Calculated properties

When BiSn2S4 (R-3m, #166) is calculated with r2SCAN+rVV10, the unscreened plasma energy of free electrons is 2.80 eV, the least unscreened plasma energy over polarisations is 2.66 eV, the lowest plasmon is 0.99 eV, the width of clear window above plasmon is 0.00 eV, the sunlight absorbed by an opaque piece is 60 % and the daylight through a 10 nm film is 26 %.
When ordered Mg3In0.75Al0.25 (P4/mmm, #123) is calculated with r2SCAN, the unscreened plasma energy of free electrons is 7.56 eV, the least unscreened plasma energy over polarisations is 7.39 eV, the lowest plasmon is 11.56 eV, the plasmonic quality −ε1/ε2 at 633 nm is 1.7, the sunlight absorbed by an opaque piece is 16 % and the daylight through a 10 nm film is 18 %.
When ScAuAl2 (P4/mmm, #123) is calculated with r2SCAN, the unscreened plasma energy of free electrons is 5.81 eV, the lowest plasmon is 15.50 eV, the plasmonic quality −ε1/ε2 at 633 nm is 0.33, the sunlight absorbed by an opaque piece is 39 %, the daylight through a 10 nm film is 27 % and the width of hyperbolic range is 0.00 eV.
When Y2ScPd (P4/mmm, #123) is calculated with r2SCAN, the unscreened plasma energy of free electrons is 3.46 eV, the least unscreened plasma energy over polarisations is 2.84 eV, the lowest plasmon is 11.72 eV, the plasmonic quality −ε1/ε2 at 633 nm is 0.40, the sunlight absorbed by an opaque piece is 44 % and the daylight through a 10 nm film is 37 %.
We ran r2SCAN on WMnIr2 (P4/mmm) and found that its unscreened plasma energy of free electrons is 5.74 eV, its sunlight absorbed by an opaque piece is 38 %, its daylight through a 10 nm film is 9 %, its width of hyperbolic range is 0.00 eV and its mean interband ε2 from 800 to 2500 nm is 29.
We ran r2SCAN on Mn3Pt (I4/mmm, #139) and found that its unscreened plasma energy of free electrons is 3.41 eV, its lowest plasmon is 10.91 eV, its sunlight absorbed by an opaque piece is 48 %, its daylight through a 10 nm film is 24 % and its mean interband ε2 from 800 to 2500 nm is 29.
We ran r2SCAN on Mg8NiRh2 (C2/m, #12) and found that its unscreened plasma energy of free electrons is 4.61 eV, its least unscreened plasma energy over polarisations is 4.21 eV, its lowest plasmon is 12.82 eV, its plasmonic quality −ε1/ε2 at 633 nm is 0.20, its sunlight absorbed by an opaque piece is 37 % and its daylight through a 10 nm film is 26 %.
When PdAu2Sn2Sb2 (C2/m, #12) is calculated with r2SCAN, the unscreened plasma energy of free electrons is 5.97 eV, the least unscreened plasma energy over polarisations is 4.80 eV, the lowest plasmon is 14.51 eV, the plasmonic quality −ε1/ε2 at 633 nm is 0.53, the sunlight absorbed by an opaque piece is 28 % and the daylight through a 10 nm film is 17 %.
We ran r2SCAN on La2Ni3SnGe4 (P-4m2) and found that its unscreened plasma energy of free electrons is 3.73 eV, its least unscreened plasma energy over polarisations is 2.04 eV, its lowest plasmon is 15.21 eV, its sunlight absorbed by an opaque piece is 45 %, its daylight through a 10 nm film is 25 % and its width of hyperbolic range is 0.00 eV.
When RaLaBr4 (C2/c, #15) is calculated with r2SCAN+rVV10, the unscreened plasma energy of free electrons is 1.67 eV, the least unscreened plasma energy over polarisations is 0.05 eV, the lowest plasmon is 1.13 eV, the interband onset is 1.38 eV, the width of clear window above plasmon is 0.26 eV and the sunlight absorbed by an opaque piece is 82 %.
We ran r2SCAN on antiperovskite Mn4N (Pm-3m) and found that its unscreened plasma energy of free electrons is 3.26 eV, its lowest plasmon is 12.90 eV, its sunlight absorbed by an opaque piece is 53 %, its daylight through a 10 nm film is 26 % and its mean interband ε2 from 800 to 2500 nm is 15.
When Ta4SiC2P (P-6m2, #187) is calculated with r2SCAN, the unscreened plasma energy of free electrons is 4.24 eV, the least unscreened plasma energy over polarisations is 4.19 eV, the lowest plasmon is 22.05 eV, the sunlight absorbed by an opaque piece is 43 %, the daylight through a 10 nm film is 20 % and the width of hyperbolic range is 0.00 eV.
We ran r2SCAN on Fe6CoRh (Cmmm, #65) and found that its unscreened plasma energy of free electrons is 5.42 eV, its least unscreened plasma energy over polarisations is 5.18 eV, its lowest plasmon is 8.87 eV, its plasmonic quality −ε1/ε2 at 633 nm is 0.00, its sunlight absorbed by an opaque piece is 38 % and its daylight through a 10 nm film is 21 %.
When Ca2Ge3 (Cmcm) is calculated with r2SCAN, the unscreened plasma energy of free electrons is 3.51 eV, the least unscreened plasma energy over polarisations is 2.60 eV, the lowest plasmon is 13.63 eV, the plasmonic quality −ε1/ε2 at 633 nm is 0.11, the sunlight absorbed by an opaque piece is 51 % and the daylight through a 10 nm film is 36 %.
When Cu2Au3Ga (Cmmm, #65) is calculated with r2SCAN, the unscreened plasma energy of free electrons is 8.03 eV, the least unscreened plasma energy over polarisations is 7.87 eV, the plasmonic quality −ε1/ε2 at 633 nm is 2.2, the sunlight absorbed by an opaque piece is 21 %, the daylight through a 10 nm film is 44 % and the width of hyperbolic range is 0.00 eV.
When MgRh2Sn2 (P4/mbm) is calculated with r2SCAN, the unscreened plasma energy of free electrons is 3.49 eV, the least unscreened plasma energy over polarisations is 3.17 eV, the lowest plasmon is 11.22 eV, the sunlight absorbed by an opaque piece is 47 %, the daylight through a 10 nm film is 29 % and the width of hyperbolic range is 0.00 eV.
When Ag2Au6Ge (Cmmm) is calculated with r2SCAN, the unscreened plasma energy of free electrons is 6.64 eV, the least unscreened plasma energy over polarisations is 5.82 eV, the plasmonic quality −ε1/ε2 at 633 nm is 2.1, the sunlight absorbed by an opaque piece is 22 %, the daylight through a 10 nm film is 37 % and the width of hyperbolic range is 0.00 eV.
When Ga2TaNb2S6 (R32, #155) is calculated with r2SCAN+rVV10, the unscreened plasma energy of free electrons is 2.24 eV, the least unscreened plasma energy over polarisations is 0.40 eV, the lowest plasmon is 20.29 eV, the sunlight absorbed by an opaque piece is 66 %, the daylight through a 10 nm film is 39 % and the width of hyperbolic range is 0.39 eV.
When FeSi (Pm-3m) is calculated with r2SCAN, the unscreened plasma energy of free electrons is 2.49 eV, the sunlight absorbed by an opaque piece is 53 %, the daylight through a 10 nm film is 22 % and the mean interband ε2 from 800 to 2500 nm is 19.
We ran r2SCAN on Sc2PtSb (Amm2, #38) and found that its unscreened plasma energy of free electrons is 3.19 eV, its least unscreened plasma energy over polarisations is 2.12 eV, its lowest plasmon is 14.40 eV, its sunlight absorbed by an opaque piece is 51 %, its daylight through a 10 nm film is 19 % and its width of hyperbolic range is 0.22 eV.
We ran r2SCAN on Mg2Rh4Pt2B (I4/mmm, #139) and found that its unscreened plasma energy of free electrons is 5.08 eV, its least unscreened plasma energy over polarisations is 5.03 eV, its lowest plasmon is 16.58 eV, its plasmonic quality −ε1/ε2 at 633 nm is 0.52, its sunlight absorbed by an opaque piece is 30 % and its daylight through a 10 nm film is 24 %.
When ScCoIn5 (P4/mmm, #123) is calculated with r2SCAN, the unscreened plasma energy of free electrons is 4.29 eV, the least unscreened plasma energy over polarisations is 3.44 eV, the lowest plasmon is 12.43 eV, the sunlight absorbed by an opaque piece is 40 %, the daylight through a 10 nm film is 13 % and the width of hyperbolic range is 0.00 eV.
When LaCo2Ga2B (P4/mmm) is calculated with r2SCAN, the unscreened plasma energy of free electrons is 3.34 eV, the least unscreened plasma energy over polarisations is 2.60 eV, the lowest plasmon is 14.44 eV, the sunlight absorbed by an opaque piece is 50 %, the daylight through a 10 nm film is 28 % and the width of hyperbolic range is 0.00 eV.
We ran r2SCAN+rVV10 on SrPtBi2 (Cmmm, #65) and found that its unscreened plasma energy of free electrons is 3.04 eV, its least unscreened plasma energy over polarisations is 2.68 eV, its lowest plasmon is 10.40 eV, its sunlight absorbed by an opaque piece is 47 %, its daylight through a 10 nm film is 30 % and its width of hyperbolic range is 0.00 eV.